DFT results

vdW-DF2 run on C40 TiSi2, (11-20) slab, 3.9 Å slab (remark: doubtful: it includes the strain energy of another functional's geometry) finished: surface energy = 1.39 J/m²
PBEsol run on Ni3Sb2As2 (P21/c), (010) surface, 6.4 Å film finished: surface energy = 1.08 J/m²
PBEsol run on Mg2HfGa5 (I4/mmm, #139), (100) slab, 6.0 Å slab finished: surface energy = 1.07 J/m²
r²SCAN+SOC run on Sc2AgGa (P4/mmm, #123), (110) slab, 7.0 Å slab finished: surface energy = 1.28 J/m²
PBEsol run on CsRhSe2 (P-3m1), (11-20) surface, 11.6 Å film finished: surface energy = 0.51 J/m²
HISS run on AgAuPdSn (F-43m), (110) surface, 9.2 Å film (remark: doubtful: it includes the strain energy of another functional's geometry) finished: surface energy = 0.78 J/m²
r²SCAN+D3(BJ)-ATM+SOC run on LuAgTe2 (P-421m, #113), (001) slab, 9.2 Å slab (remark: doubtful: it includes the strain energy of another functional's geometry) finished: surface energy = 0.48 J/m²
PET-OMat-S (machine-learned potential) run on LaNi4Si2 (I4/mcm), (101) surface, 5.1 Å film finished: surface energy = 1.25 J/m²
PET-MAD-S 1.6 (machine-learned potential) run on LaPtGe3 (P2/m, #10), (100) slab, 12.7 Å slab finished: surface energy = 1.05 J/m²
MACE-MPA-0 (machine-learned potential) run on orthorhombic Co2Si, (110) slab, 7.3 Å slab finished: surface energy = 2.54 J/m²
PET-OMAD-S (machine-learned potential) run on PbSe (P63/mmc, #194), (11-20) slab, 6.3 Å slab finished: surface energy = 0.55 J/m²
HSE06 run on ZrAgZn2 (Fm-3m, #225), (110) slab, 6.8 Å slab (remark: doubtful: it includes the strain energy of another functional's geometry) finished: surface energy = 1.43 J/m²
PET-OMat-S (machine-learned potential) run on fcc Co, (111) slab, 6.0 Å slab finished: surface energy = 2.10 J/m² [measured: Co (Fm-3m): mean surface energy 2.282 J/m² (high temperature, near melting point)]
HSE06 run on InBi3Te4 (I4/mmm, #139), (100) slab, 16.0 Å slab (remark: doubtful: it includes the strain energy of another functional's geometry) finished: surface energy = 0.16 J/m²
HSE06 run on TiBi2 (Fddd, #70), (100) slab, 7.2 Å slab (remark: doubtful: it includes the strain energy of another functional's geometry) finished: surface energy = 0.78 J/m²
MACE-MPA-0 (machine-learned potential) run on CuInSn (P42/mmc, #131), (101) slab, 7.3 Å slab finished: surface energy = 0.46 J/m²